Computed values

formula & symmetry & method & remark & energy of mixing from CsSnBi and RbSnBi in the P63mc structure [meV/atom] \\
\hline
monoclinic CsRb3Sn4Bi4 & Cm, monoclinic & GGA-PBEsol & - & 0.350 \\
monoclinic CsRbSn2Bi2 & Cm, monoclinic & vdW-DF & doubtful: it includes the strain energy of another functional's geometry & 1.566 \\
monoclinic Cs3RbSn4Bi4 & Cm, monoclinic & SCAN+rVV10 & doubtful: it includes the strain energy of another functional's geometry & 1.126 \\